DFT results

Calculations on amorphous 20.5Al2O3-28.9ZrO2-26.5TiO2-24.1SiO2 (mol%) with r²SCAN (remark: a learned potential made the glass) yield a static dielectric constant of 12.5.

Calculations on amorphous 66.7SnO2-11.1In2O3-22.2WO3 (mol%) with r2SCAN+rVV10 (remark: a learned potential made the glass) yield a density of 6.757 g/cm³, a Young's modulus of 109 GPa, a mean coordination of the cations of 5.79, a mean bond length of 2.051 Å and a formation energy of -1.87 eV/atom.

Calculations on amorphous 34.2Al2O3-33.6SiO2-32.2ZrO2 (mol%) with r2SCAN+rVV10 (remark: a learned potential made the glass) yield a density of 3.525 g/cm³, a Young's modulus of 118 GPa, a mean coordination of the cations of 4.81, a mean bond length of 1.868 Å and a formation energy of -3.23 eV/atom.

With r2SCAN+rVV10, we obtain for amorphous 48.9B2O3-47.3SiO2-3.8Y2O3 (mol%) (remark: a learned potential made the glass) a density of 2.159 g/cm³, a Young's modulus of 34.4 GPa, a mean coordination of the cations of 3.46, a mean bond length of 1.538 Å and a formation energy of -2.73 eV/atom.

With r2SCAN with HSE06's shift, we obtain for amorphous Ge38Sb7S55 (remark: a learned potential made the glass; this method failed a lab check: Tauc gap, between like materials) a theoretical Tauc gap of 1.45 eV.

With r2SCAN+rVV10, we obtain for amorphous 84.5ZnO-7In2O3-8.6MgO (mol%) (remark: a learned potential made the glass) a density of 5.593 g/cm³, a Young's modulus of 98.3 GPa, a mean coordination of the cations of 4.29, a mean bond length of 2.012 Å and a formation energy of -1.67 eV/atom.

With r²SCAN, we obtain for amorphous Ge29Sb11S60 (remark: a learned potential made the glass) a static dielectric constant of 11.3.

Calculations on amorphous 44.3ZrO2-42HfO2-13.6Al2O3 (mol%) with r2SCAN with HSE06's shift (remark: a learned potential made the glass) yield a theoretical Tauc gap of 5.34 eV and a refractive index at 633 nm of 2.055.

Calculations on amorphous Al60Zr26Mg14 oxide with r²SCAN (remark: a learned potential made the glass) yield a static dielectric constant of 12.7.

Calculations on amorphous 25Ga2O3-33.3SnO2-13.9In2O3-27.8ZnO (mol%) with r2SCAN+rVV10 (remark: a learned potential made the glass) yield a density of 5.973 g/cm³, a Young's modulus of 110 GPa, a mean coordination of the cations of 5.03, a mean bond length of 2.019 Å and a formation energy of -1.82 eV/atom.

Calculations on amorphous 44.4La2O3-42.1TiO2-6Al2O3-7.5HfO2 (mol%) with r2SCAN with HSE06's shift (remark: a learned potential made the glass) yield a theoretical Tauc gap of 4.59 eV and a refractive index at 633 nm of 2.103.

Calculations on amorphous 51.2SnO2-19Ga2O3-21.4ZnO-8.3GeO2 (mol%) with r2SCAN with HSE06's shift (remark: a learned potential made the glass) yield a refractive index at 633 nm of 2.006.

With r2SCAN+rVV10, we obtain for amorphous B71N29 (mass density 2.397 g cm⁻³) (remark: a learned potential made the glass) a Young's modulus of 287 GPa, a mean coordination of 4.14, a mean bond length of 1.643 Å, a formation energy of -0.371 eV/atom and a pressure of -1.2 GPa.

With r2SCAN+rVV10, we obtain for amorphous 62.6SnO2-25.7ZnO-11.7In2O3 (mol%) (remark: a learned potential made the glass) a density of 6.418 g/cm³, a Young's modulus of 113 GPa, a mean coordination of the cations of 5.44, a mean bond length of 2.074 Å and a formation energy of -1.72 eV/atom.

With r²SCAN, we obtain for amorphous Ge5S76Se19 (remark: a learned potential made the glass) a static dielectric constant of 5.14.

With r²SCAN, we obtain for amorphous Ta39Mg29Ti26Hf6 oxide (remark: a learned potential made the glass) a static dielectric constant of 19.2.

With r2SCAN with HSE06's shift, we obtain for amorphous 36.5SnO2-32ZnO-21HfO2-10.5In2O3 (mol%) (remark: a learned potential made the glass) a refractive index at 633 nm of 2.073.

With r2SCAN with HSE06's shift, we obtain for amorphous Ge40Ga29Te31 (remark: a learned potential made the glass) a refractive index at 1550 nm of 4.307.

Calculations on amorphous 66.7In2O3-33.3WO3 (mol%) with r2SCAN with HSE06's shift (remark: a learned potential made the glass) yield a theoretical Tauc gap of 3.09 eV and a refractive index at 633 nm of 2.082.

Calculations on amorphous Ge19Se49S32 with r2SCAN with HSE06's shift (remark: a learned potential made the glass; this method failed a lab check: Tauc gap, between like materials) yield a theoretical Tauc gap of 2.01 eV.

Calculations on amorphous Al0.54Hf0.46O1.034N0.464 with r²SCAN (remark: a learned potential made the glass) yield a static dielectric constant of 14.4.

With r2SCAN with HSE06's shift, we obtain for amorphous Ti55Zr45 oxide (remark: a learned potential made the glass) a theoretical Tauc gap of 4.24 eV and a refractive index at 633 nm of 2.309.

Calculations on amorphous Si65H35 (mass density 2.146 g cm⁻³) with r2SCAN+rVV10 (remark: a learned potential made the glass) yield a Young's modulus of 81.2 GPa, a mean coordination of 4.01, a mean bond length of 2.323 Å, a formation energy of 0.219 eV/atom and a pressure of 4.7 GPa.

With r2SCAN with HSE06's shift, we obtain for amorphous Si22Te28S27Se23 (remark: a learned potential made the glass; this method failed a lab check: Tauc gap, between like materials) a theoretical Tauc gap of 1.18 eV.